Simulation summary

one Mn atom on a free-standing trigonal-prismatic (1H) MoSe2 monolayer missing one Se atom from its upper face
functional: HSE06+rVV10 on r2SCAN+rVV10 geometries
remark: not checked against measurements; assumes that the spin changes freely
barrier to pass through the sheet from where it lands (from above): 3.93 eV
barrier to pass through the sheet from where it lands (from below): 1.95 eV

one vanadium atom on free-standing monolayer 1H-WSe2 with one tungsten vacancy
functional: r2SCAN+rVV10
remark: not checked against measurements; a trap on the path costs more to leave; from below, a trap on the path costs more to leave; leaving the opening costs more
barrier to pass through the sheet from where it lands (from above): 0.07 eV
barrier to pass through the sheet from where it lands (from below): 0.07 eV

isolated Zn atom on free-standing monolayer 1H-MoS2 containing a tilt grain boundary of misorientation angle 21.8° made of 5- and 7-membered rings with Mo-Mo homoelemental bonds
functional: r2SCAN+rVV10
remark: not checked against measurements; leaving the opening costs more
barrier to pass through the sheet from where it lands: 0.85 eV

one Ca atom on free-standing monolayer 1H-MoS2 with O in place of one S of the upper face
functional: rev-vdW-DF2 on r2SCAN+rVV10 geometries
remark: not checked against measurements; assumes that the spin changes freely
barrier to pass through the sheet from where it lands (from above): 6.12 eV
barrier to pass through the sheet from where it lands (from below): 5.30 eV

one Ta atom on free-standing monolayer 1H-MoS2 with two neighbouring empty S columns
functional: HSE06+rVV10 on r2SCAN+rVV10 geometries
remark: not checked against measurements; leaving the opening costs more
barrier to pass through the sheet from where it lands: 1.56 eV

one Y atom on a substrate-free 1T-PtSe2 single layer with an isolated Se vacancy in the upper atomic plane of Se
functional: r2SCAN+rVV10
remark: not checked against measurements; from below, a trap on the path costs more to leave; leaving the opening costs more
barrier to pass through the sheet from where it lands (from above): 1.72 eV
barrier to pass through the sheet from where it lands (from below): 0.33 eV

single Ni atom on freestanding 1H-WSe2 monolayer with an Se divacancy formed by removing the top and bottom Se atoms of one column
functional: r2SCAN+rVV10
remark: not checked against measurements
barrier to pass through the sheet from where it lands: 1.93 eV

single Al atom on suspended pristine single-layer 1H-WSe2, 6% biaxial tension applied
functional: HSE06+rVV10 on r2SCAN+rVV10 geometries
remark: not checked against measurements; a trap on the path costs more to leave
barrier to pass through the sheet from where it lands: 1.35 eV

single Ir atom on suspended graphene with a one-ring pore (six C atoms removed) and N substituted at its 6 rim sites
functional: r2SCAN+rVV10
remark: not checked against measurements; the atom falls into the opening, which then holds it; leaving the opening costs more
barrier to pass through the sheet from where it lands: 0.00 eV

one platinum atom on free-standing monolayer 1H-TaS2 with one tantalum vacancy
functional: r2SCAN+rVV10 on rev-vdW-DF2 geometries
remark: not checked against measurements; leaving the opening costs more; noisy, as this method makes the sheet falsely magnetic
barrier to pass through the sheet from where it lands: 0.16 eV
barrier to pass through the sheet from its deepest site: 0.32 eV

one Zn atom on free-standing graphene with a Stone-Wales defect
functional: rev-vdW-DF2 on r2SCAN+rVV10 geometries
remark: not checked against measurements
barrier to pass through the sheet from where it lands: 5.96 eV

lone Bi atom on free-standing defective graphene with a two-atom vacancy
functional: RPBE on r2SCAN+rVV10 geometries
remark: not checked against measurements; leaving the opening costs more
barrier to pass through the sheet from where it lands: 2.71 eV

Cr adatom on a free-standing h-BN monolayer with a 21.8° 5-7 grain boundary with B-B bonds
functional: RPBE on r2SCAN+rVV10 geometries
remark: not checked against measurements; assumes that the spin changes freely
barrier to pass through the sheet from where it lands (from above): 2.46 eV
barrier to pass through the sheet from where it lands (from below): 2.16 eV

one Cs atom on a free-standing trigonal-prismatic (1H) MoSe2 monolayer missing one Se atom from its upper face
functional: HSE06+rVV10 on r2SCAN+rVV10 geometries
remark: not checked against measurements
barrier to pass through the sheet from where it lands (from above): 9.00 eV
barrier to pass through the sheet from where it lands (from below): 8.53 eV

Sb single atom on a free-standing 1H-MoSe2 monolayer with a single O-for-Se substitution in the top Se layer
functional: rev-vdW-DF2 on r2SCAN+rVV10 geometries
remark: not checked against measurements; assumes that the spin changes freely
barrier to pass through the sheet from where it lands (from above): 4.27 eV
barrier to pass through the sheet from where it lands (from below): 4.10 eV

one Zr atom on substrate-free graphene with a V6 hole (one C6 ring removed) and one F attached to each of its 6 rim atoms
functional: r2SCAN+rVV10
remark: not checked against measurements; a trap on the path costs more to leave
barrier to pass through the sheet from where it lands: 0.40 eV

one Mn atom on free-standing pristine monolayer GaS
functional: r2SCAN+rVV10
remark: not checked against measurements; a trap on the path costs more to leave; assumes that the spin changes freely
barrier to pass through the sheet from where it lands: 0.62 eV

one Pt atom on a substrate-free 1T-TiS2 single layer with an isolated S vacancy in the upper atomic plane of S
functional: r2SCAN+rVV10
remark: not checked against measurements
barrier to pass through the sheet from where it lands (from above): 1.99 eV
barrier to pass through the sheet from where it lands (from below): 1.47 eV

one Al atom on free-standing monolayer 1H-WS2 with a vacancy of one W and three of its S neighbours (cut from the upper face)
functional: RPBE on r2SCAN+rVV10 geometries
remark: not checked against measurements; leaving the opening costs more
barrier to pass through the sheet from where it lands (from above): 1.50 eV
barrier to pass through the sheet from where it lands (from below): 0.01 eV

Li adatom on a free-standing h-BN monolayer with a 21.8° 5-7 grain boundary with N-N bonds
functional: HSE06+rVV10 on r2SCAN+rVV10 geometries
remark: not checked against measurements; from below, a trap on the path costs more to leave
barrier to pass through the sheet from where it lands (from above): 1.78 eV
barrier to pass through the sheet from where it lands (from below): 1.82 eV

one Cd atom on defect-free freestanding single-layer 1T-SnS2
functional: HSE06+rVV10 on r2SCAN+rVV10 geometries
remark: not checked against measurements
barrier to pass through the sheet from where it lands: 2.14 eV
barrier to pass through the sheet from its deepest site: 3.35 eV

one Cu atom on free-standing monolayer 1H-NbS2 with one S vacancy in the upper face
functional: r2SCAN+rVV10 on rev-vdW-DF2 geometries
remark: not checked against measurements; noisy, as this method makes the sheet falsely magnetic
barrier to pass through the sheet from where it lands (from above): 2.24 eV
barrier to pass through the sheet from where it lands (from below): 2.35 eV

one Ta atom on a free-standing trigonal-prismatic (1H) NbS2 monolayer missing one S atom from its upper face
functional: rev-vdW-DF2
remark: not checked against measurements; from below, a trap on the path costs more to leave
barrier to pass through the sheet from where it lands (from above): 1.37 eV
barrier to pass through the sheet from where it lands (from below): 1.48 eV

one Sb atom on free-standing monolayer h-BN with a 21.8° tilt boundary of pentagons and heptagons, with N-N bonds
functional: RPBE on r2SCAN+rVV10 geometries
remark: not checked against measurements
barrier to pass through the sheet from where it lands (from above): 3.71 eV
barrier to pass through the sheet from where it lands (from below): 3.69 eV

one Ti atom on free-standing graphene with a divacancy rebuilt as three pentagons and three heptagons
functional: r2SCAN+rVV10
remark: not checked against measurements; assumes that the spin changes freely
barrier to pass through the sheet from where it lands: 3.82 eV

one Pb atom on suspended single-layer 1H-MoS2 with a vacancy cluster of one Mo plus three nearest-neighbour S atoms, cut from the top face
functional: HSE06+rVV10 on r2SCAN+rVV10 geometries
remark: not checked against measurements; leaving the opening costs more
barrier to pass through the sheet from where it lands (from above): 1.41 eV
barrier to pass through the sheet from where it lands (from below): 1.56 eV

one K atom on a free-standing graphene monolayer with a divacancy and 4 substitutional N at its rim
functional: RPBE on r2SCAN+rVV10 geometries
remark: not checked against measurements
barrier to pass through the sheet from where it lands: 4.09 eV

one Cd atom on free-standing pristine monolayer InSe
functional: r2SCAN+rVV10
remark: not checked against measurements
barrier to pass through the sheet from where it lands: 1.63 eV

one W atom on free-standing monolayer 1T-SnS2 with one S vacancy in the upper face
functional: HSE06+rVV10 on r2SCAN+rVV10 geometries
remark: not checked against measurements; may not be converged; a trap on the path costs more to leave; from below, a trap on the path costs more to leave
barrier to pass through the sheet from where it lands (from above): 0.84 eV
barrier to pass through the sheet from where it lands (from below): 0.02 eV

one palladium atom on free-standing monolayer 1H-MoTe2 with one molybdenum vacancy
functional: r2SCAN+rVV10
remark: not checked against measurements; a trap on the path costs more to leave; leaving the opening costs more
barrier to pass through the sheet from where it lands: 0.18 eV

isolated Cs atom on suspended single-layer h-BN with a V_B defect whose 3 nearest-neighbour atoms are replaced by O
functional: r2SCAN+rVV10
remark: not checked against measurements
barrier to pass through the sheet from where it lands: 7.32 eV

single Mo atom on suspended pristine single-layer 1H-MoS2, 6% biaxial tension applied
functional: rev-vdW-DF2 on r2SCAN+rVV10 geometries
remark: not checked against measurements; may not be converged; a trap on the path costs more to leave; assumes that the spin changes freely; this method shows no barrier at that structure
barrier to pass through the sheet from where it lands: -0.26 eV